DFT results

* BaCoP2O7 (space group P-1), (100) surface, ending in O over O and BaCoO, from the bulk band edges: r2SCAN+U IP 6.74 eV
* Cu4NiS7Si2 (space group P1, triclinic), (-111) slab, S termination above Cu and S, from the bulk band edges: DFT-HSE06 IP 6.94 eV
* La2SiO5 (space group P21/c), (10-1) surface, ending in O over 2 O and La, from the bulk band edges: DFT-HSE06 IP 7.02 eV
* BeS (space group P42/mnm), (001) surface, ending in BeS over BeS, from the bulk band edges: DFT-HSE06 IP 6.90 eV
* Mg3N2 (space group R-3c, rhombohedral), (10-11) slab, a half-occupied layer of Mg termination above N, Mg and Mg, from the bulk band edges: DFT-r2SCAN IP 4.63 eV
* rock-salt BaTe (space group Fm-3m, cubic), (110) slab, a half-occupied layer of BaTe termination above BaTe, from the bulk band edges: DFT-HSE06 IP 4.80 eV [experimental value: BaTe (cubic, Fm-3m): ionisation energy = 4.8 eV (298 K, photoelectric threshold)]
* MgO3Sn2 (space group Pnma, orthorhombic), (001) slab, Sn termination above O, from the bulk band edges: DFT-HSE06 IP 4.77 eV
* AuLaO3 (space group Pbcm, orthorhombic), (110) slab, 2 O termination above La, from the bulk band edges: DFT-HSE06 IP 5.63 eV
* Nb9VO25 (space group I-4), (100) surface, ending in half a plane of O over NbO2, from the bulk band edges: DFT-HSE06 IP 8.29 eV
* SrIr2P2 (space group P3221), (10-10) surface, ending in P over IrP, from the bulk band edges: DFT-HSE06 IP 4.70 eV
* CuO3Y (space group Pbcm, orthorhombic), (100) slab, YO2 termination above O, from the bulk band edges: DFT-HSE06 IP 6.51 eV
* anti-Ruddlesden–Popper As2Ba4O, (001) slab, Ba termination above As, from the bulk band edges: DFT-HSE06 IP 3.39 eV